Crystal; Space group; Theory; Result
monoclinic C9H5BrO2; P2_1; r2SCAN+rVV10; energy offset between the first and second valence bands 0.03 eV
triclinic C11H15ClN2O3S; P-1; r2SCAN+rVV10; conduction-band effective mass 5.20 m0
rhombohedral HfNb2Au6; R-3m; r²SCAN; V/N 17.6 A^3/atom
C21H12Cl2N2O3; P-1; r2SCAN+rVV10; "nearest-neighbour bond length d(H–O) 1.00 Å; nearest-neighbour bond length d(C–H) 1.08 Å; nearest-neighbour bond length d(C–O) 1.21 Å; nearest-neighbour bond length d(C–N) 1.32 Å; C–C nearest-neighbor distance 1.37 Å; nearest-neighbour bond length d(C–Cl) 1.72 Å"